{"formula": "Cu2SiS3", "sg": "Imm2", "case": "(010) surface, 10.8 Å film", "xc": "DFT-LDA", "EA [eV]": 4.5}
{"formula": "SrPdSb", "sg": "P-6m2, No. 187", "xc": "r2SCAN meta-GGA", "atomic volume [Å3/atom]": 27}